DFT results

methylated amorphous SiO2 (a model of SiOCH), with 2.8 Si-CH3 and 1.4 OH per nm², (cyclopentadienyl)tris(dimethylamido)hafnium adsorbed, 1.45 nm² cell
functional: transition-state theory on r2SCAN+rVV10
remark: not checked against measurements; one patch of a glass that a learned potential made; the slab may have a lower form
Arrhenius activation energy of molecular desorption (250 °C): 0.92 eV
log10 of the prefactor of molecular desorption in s⁻¹ (250 °C): 19.6
log10 of the rate constant of molecular desorption in s⁻¹ (150 °C): 8.6
log10 of the rate constant of molecular desorption in s⁻¹ (250 °C): 10.7
log10 of the rate constant of molecular desorption in s⁻¹ (350 °C): 12.1
log10 of the rate constant of molecular desorption in s⁻¹ (450 °C): 13.2

low-density a-InGaZnO4 model with ρ = 5.24 g·cm⁻³, O atom (bonded to 2 In, 1 Ga and 1 Zn; to 1 In, 1 Ga and 1 Zn without the defect; 3.97 Å from the defect) at an O vacancy (charge 0; the missing O was bonded to 2 In and 2 Zn; nearest metals In at 2.1 Å, In at 2.1 Å, Zn at 2.5 Å, Zn at 2.6 Å and Ga at 3.7 Å)
functional: LAK on r2SCAN geometries
remark: such values missed their lab check; a learned potential made the glass; includes a lasting rearrangement of the glass
quadrupole coupling C_Q of ¹⁷O: 2.08 MHz

baddeleyite-type hafnium oxide, Si on the Hf site, charge -1, spin 1/2, about C1 symmetry, nucleus: O with 3 Hf at 2.07 to 2.15 Å, 2.66 Å from the atom with the most spin
functional: r2SCAN on HSE06 geometries
quadrupole coupling eQVzz/h of ¹⁷O: 0.88 MHz
net spin on the atom (in its Voronoi cell): 0.038 electrons

dissociation of adsorbed Hf(NH)Cl into adsorbed Hf(NH) and Cl on the Hf/N-terminated HfN(100) surface
functional: harmonic transition-state theory on RPBE//rev-vdW-DF2
remark: the program warned about an electronic state
log10 of the forward rate constant in s⁻¹ (200 °C): 2.3
log10 of the forward rate constant in s⁻¹ (300 °C): 4.2
log10 of the forward rate constant in s⁻¹ (400 °C): 5.4
log10 of the backward rate constant in s⁻¹ (300 °C, per site at unit coverages): 9.6

bixbyite In2O3 (space group Ia-3), W on In's site next to a vacancy of In, charge 0, on the In site with 6 O at 2.18 Å and the In site with 6 O at 2.13 to 2.23 Å
functional: DFT-r2SCAN
Bader charge of O (one atom 1.4 Å from the defect's centre): -1.08 e
Bader charge of O (one atom 1.5 Å from the defect's centre): -1.17 e
Bader charge of O (one atom 2.7 Å from the defect's centre): -1.27 e
Bader charge of O (mean over 2 atoms 2.8 Å from the defect's centre): -1.21 e
Bader charge of In (one atom 2.9 Å from the defect's centre): 1.92 e
Bader charge of In (one atom 3.0 Å from the defect's centre): 1.93 e

alpha-alumina, Cl on the O site adjacent to N on the O site, charge +2, atom: Cl with 1 N at 1.80 Å and 3 Al at 2.14 to 2.30 Å, part of the defect
functional: r2SCAN ΔSCF
remark: such values missed their lab check, which had only other elements
core-level Cl 2p binding-energy shift (relative to Cl on O's site at charge +1): 1.91 eV
initial-state part of the Cl 2p shift (relative to Cl on O's site at charge +1): 2.55 eV
final-state (screening) part of the Cl 2p shift (relative to Cl on O's site at charge +1): -0.64 eV

amorphous oxide of Ga and Zn in the atomic ratio 1:2, O atom (neighbours Ga at 1.87 Å (which has 3 O), Zn at 1.94 Å (5 O), Zn at 2.02 Å (4 O), Zn at 2.32 Å (4 O); 2.11 Å from the defect) at an O vacancy holding one H (charge 0; as H on metal; the missing O was bonded to 1 Ga and 2 Zn; nearest metals Zn at 1.4 Å, Zn at 2.0 Å, Ga at 2.6 Å, Ga at 3.2 Å and Zn at 3.5 Å)
functional: HSE06 on r2SCAN geometries
remark: not checked against measurements; a learned potential made the glass; this form is never the stable one in HSE06
isotropic ¹⁷O hyperfine coupling: -24.9 MHz
principal ¹⁷O hyperfine value (smallest in size): -11.6 MHz
principal ¹⁷O hyperfine value (middle in size): -12.0 MHz
principal ¹⁷O hyperfine value (largest in size): -51.1 MHz

zinc-blende GaSb (space group F-43m)
functional: DFT-r2SCAN
highest phonon frequency: 6.98 THz
direction-averaged slow transverse sound speed: 2.31 km/s
direction-averaged fast transverse sound speed: 2.60 km/s
direction-averaged longitudinal sound speed: 4.25 km/s

[TiF2(OH)3(H2O)]− in water, singlet state, distorted octahedral geometry
functional: B3LYP-D4/C-PCM with no outer waters
highest harmonic wavenumber: 3839 cm-1

amorphous oxide with a metal composition of In:Ga:Zn = 1:1:2, Zn atom (bonded to 4 O at 1.93 to 2.11 Å), pristine structure from quench run 1
functional: DFT-r2SCAN
remark: such values missed their lab check; a learned potential made the glass
quadrupole coupling C_Q of ⁶⁷Zn: 31.5 MHz
field-gradient asymmetry η: 0.89

CHF3* → CF3* + H* on Rh(111)
functional: harmonic transition-state theory on RPBE//rev-vdW-DF2
remark: the reactant is unbound in this method, so this means little
log10 of the forward rate constant in s⁻¹ (200 °C): 0.2
log10 of the forward rate constant in s⁻¹ (300 °C): 2.3
log10 of the forward rate constant in s⁻¹ (400 °C): 3.8

Ga_Zr defect 1.1 Å beneath the Si-terminated (021) surface of ZrSi2, axes c < a < b, Ga relaxes off the site
functional: RPBE on rescaled rev-vdW-DF2 geometries
remark: the same calculation in rev-vdW-DF2 missed its lab check on pure metals
substitution energy (Ga taken from gaseous GaH3 minus 3/2 H2, Zr returned to solid Zr): 1.52 eV